COOH_ad on the ruthenium (0001) facet already bearing Cp ligands at a surface density of 1.9 nm⁻², 1.59 nm² cell / rev-vdW-DF2 / shortest bond from adsorbate O to surface Ru 2.17 Å / shortest bond from adsorbate C to surface Ru 2.03 Å / longest O-C bond length within the adsorbate 1.35 Å / O-H bond length within the adsorbate 0.98 Å